Calculated properties

Within LDA, ZnPb<sub>5</sub>S<sub>2</sub>Te<sub>4</sub> (#8) (remark: doubtful: it includes the strain energy of another functional's geometry) is found to have an enthalpy of formation of -0.32 eV per atom.

Cr5Rh (P4/mmm) was studied in GGA-PBEsol (remark: doubtful), where its enthalpy of formation equals 0.06 eV per atom.

Within GGA-PBEsol, Zn<sub>3</sub>CdMgSe<sub>5</sub> (#44) is found to have an average volume per atom of 24.2 A^3/atom.

Al<sub>4</sub>Ag<sub>5</sub> (#2) (under uniaxial strain of +1.5% in the [001] direction) was studied in v2-sregTM, where its calculated electronic band gap equals 0.00 eV.